Computed values

- rhombohedral Mo$_6$Ni$_7$ (10$\bar{1}$1) surface [R$\bar{3}$m, rhombohedral], 12.1 Å thin film: TM work function 4.5 eV
- hexagonal SrZn$_2$ (10$\bar{1}$0) surface [P6$_3$/mmc, hexagonal], 15.0 Å thin film: HSE06 work function 2.5 eV